{"formula": "GaB3N2Sb2", "sg": "Pmm2", "xc": "rVV10", "formation energy from the elements [eV atom⁻¹]": 0.5}
{"formula": "BiTaS2Se2", "sg": "P3m1", "case": "pressure: 1.5 GPa", "xc": "r²SCAN+rVV10", "average DOS within approximately ±0.2 eV of the Fermi level [states/eV per atom]": 0.664}